First-principles data

Calculations on gaseous SnOI⁻ (singlet, anion of: iodooxotin) with ωB97X-D3(BJ) yield a Sn–O interatomic distance of 1.848 angstrom, a Sn–I interatomic distance of 2.907 angstrom and a bond angle ∠(I–Sn–O) of 106 deg.

With ωB97X-D3(BJ), we obtain for gaseous Sn(O)Me2⁺ (doublet, cation of: dimethyloxotin) (remark: the ion is at best metastable) a Sn–O interatomic distance of 1.940 angstrom, a Sn–C interatomic distance (central atom to ligand) of 2.096 angstrom, a ∠C–Sn–C of 138 deg and a bond angle ∠(C–Sn–O) of 111 deg.